PBEsol ΔSCF on r2SCAN+rVV10 geometries gives a surface Ru atom (bonded to H and 9 Ru, and to Ru of the adsorbate; 1.2 Å below the adsorbate-free surface's top heavy atom) beside intact adsorbed (benzene)(1,3-cyclohexadiene)ruthenium on Ru(0001) with a quarter monolayer of atomic oxygen adsorbed at hcp hollows in a (2×2) arrangement (surface coverage 0.99 nm⁻²) (remark: its lab check passed, but had no case like this; partly dissociated, with a bond stretched by over 18%; at best metastable, as a reacted form is lower) an EB(Ru 3d5/2) (EF = 0, calibrated to one experimental line) of 279.56 eV and a Ru 3d5/2 chemical shift referenced to the substrate's own Ru 3d5/2 line of -0.44 eV.